At the PBEsol level, the (100) face of MgSiO3 (magnesium metasilicate) in C2/m (slab thickness = 6.2 Å) shows a surface formation energy of 0.23 J/m^2. At the r²SCAN level, the (11-20) face of α-sodium ferrite in R-3m (slab thickness = 4.6 Å) (remark: not the ground state; doubtful: it includes the strain energy of another functional's geometry) shows a surface formation energy of 1.24 J/m^2. At the LDA level, the (010) face of NiCoGeSi in Pmc21 (slab thickness = 17.2 Å) shows a surface formation energy of 2.54 J/m^2. At the LAK level, the (11-20) face of Al2GaIn2P5 in R3m (slab thickness = 6.0 Å) (remark: doubtful: it includes the strain energy of another functional's geometry) shows a surface formation energy of 0.89 J/m^2. According to PBE, the (110) surface of fluorite-type PtAl2 in Fm-3m (12.6 Å film) has a surface formation energy of 1.31 J/m^2. According to PET-OMAD-S (machine-learned potential), the (100) face of CuZrSiAs in P4/nmm (slab thickness = 7.3 Å) has a surface formation energy of 1.67 J/m^2. According to LDA, the (110) face of CdAuSb in F-43m (slab thickness = 9.4 Å) has a surface formation energy of 0.83 J/m^2. According to PBEsol, the (11-20) face of PtCrTe2 in P-3m1 (slab thickness = 6.2 Å) has a surface formation energy of 0.58 J/m^2. According to EAM (force field), the (010) face of CoFe2 in Fmmm (slab thickness = 9.9 Å) has a surface formation energy of 1.66 J/m^2. At the PET-OMat-S (machine-learned potential) level, the (11-20) face of ordered Zr0.5Ti0.5N in R-3m (slab thickness = 4.7 Å) shows a surface formation energy of 2.54 J/m^2. At the rev-vdW-DF2 level, the (110) face of NbC (niobium carbide) in F-43m (slab thickness = 5.1 Å) (remark: doubtful: it includes the strain energy of another functional's geometry) shows a surface formation energy of 2.21 J/m^2. When NbC (Fm-3m) is measured, the mean surface energy is 2.35 J/m². According to PET-MAD-S 1.6 (machine-learned potential), the (11-20) surface of InBP2 in P3m1 (5.5 Å film) has a surface formation energy of 0.36 J/m^2. At the PET-OMAD-S (machine-learned potential) level, the (11-20) surface of ScTaC2 in R-3m (6.3 Å film) shows a surface formation energy of 3.22 J/m^2. At the PET-OMAD-S (machine-learned potential) level, the (010) face of BiSbTe4 in C2/m (slab thickness = 4.6 Å) shows a surface formation energy of 0.27 J/m^2. According to PBEsol, the (010) face of orthorhombic barium chloride in Pnma (slab thickness = 9.4 Å) has a surface formation energy of 0.29 J/m^2. At the PBEsol level, the (100) face of HfTa4C5 (tetratantalum hafnium pentacarbide) in C2/m (slab thickness = 4.6 Å) shows a surface formation energy of 4.16 J/m^2. According to LDA, the (110) face of L10 NiFe (slab thickness = 8.7 Å) (remark: doubtful: it includes the strain energy of another functional's geometry) has a surface formation energy of 3.00 J/m^2. According to r²SCAN, the (110) face of rutile tungsten dioxide in P42/mnm (slab thickness = 10.5 Å) has a surface formation energy of 1.96 J/m^2. According to PBEsol, the (100) face of ordered TiGe0.5Si1.5 in C2 (slab thickness = 8.4 Å) has a surface formation energy of 1.93 J/m^2. At the SevenNet-0 (machine-learned potential) level, the (110) face of TaVC2 in P4/mmm (slab thickness = 8.7 Å) shows a surface formation energy of 1.33 J/m^2. According to r²SCAN, the (0001) face of beta-germanium nitride (slab thickness = 4.6 Å) has a surface formation energy of 2.37 J/m^2. According to PBEsol, the (11-20) face of ZnMnSe2 in P3m1 (slab thickness = 6.1 Å) has a surface formation energy of 0.42 J/m^2. According to r²SCAN, the (110) face of Ta (tantalum) in Im-3m (slab thickness = 9.3 Å) (remark: doubtful: it includes the strain energy of another functional's geometry) has a surface formation energy of 2.51 J/m^2. In experiments on Ta (Im-3m), the mean surface energy is 2.5 J/m² (solid-vapor, at the melting point). At the LAK level, the (010) face of SnPb4Se5 in R-3m (slab thickness = 4.3 Å) (remark: doubtful: it includes the strain energy of another functional's geometry) shows a surface formation energy of 0.15 J/m^2. According to PBE, the (100) surface of CoCu2 in C2/m (6.1 Å film) (remark: doubtful: it includes the strain energy of another functional's geometry) has a surface formation energy of 1.77 J/m^2. According to PBE, the (100) surface of LaPt2GeSi in P4/nmm (6.5 Å film) has a surface formation energy of 1.17 J/m^2. According to PET-OMat-S (machine-learned potential), the (010) face of ordered RuP0.5As0.5 in Pmc21 (slab thickness = 6.5 Å) has a surface formation energy of 1.82 J/m^2. According to PBEsol, the (11-20) face of RuMoN2 in P63/mmc (slab thickness = 4.3 Å) has a surface formation energy of 2.20 J/m^2. According to PBEsol, the (11-20) face of VNb3N4 in P-6m2 (slab thickness = 7.3 Å) has a surface formation energy of 2.85 J/m^2. At the SevenNet-0 (machine-learned potential) level, the (11-20) surface of RuIr in P-6m2 (5.4 Å film) shows a surface formation energy of 2.75 J/m^2. At the PBEsol level, the (001) face of NiMgTe4 in P21/c (slab thickness = 10.0 Å) shows a surface formation energy of 0.30 J/m^2. According to PBE, the (101) surface of RuCuAl4 in P4/mmm (6.7 Å film) (remark: doubtful: it includes the strain energy of another functional's geometry) has a surface formation energy of 1.27 J/m^2.